DFT results

We ran HSE on Ba1 Pb1 S2 (space group P2_1/c, No. 14) and found that its calculated band gap is 2.16 eV. We ran HSE on Be3 S1 Se3 Zn1 (space group Pmn2_1, No. 31) and found that its calculated band gap is 3.93 eV. When As5 In7 Te3 (space group P3m1, No. 156) is calculated with HSE, the calculated band gap is 0.91 eV. We ran r²SCAN+rVV10 on Br1 Ge1 Sb1 Se2 (space group R-3m, No. 166) and found that its calculated band gap is 0.72 eV.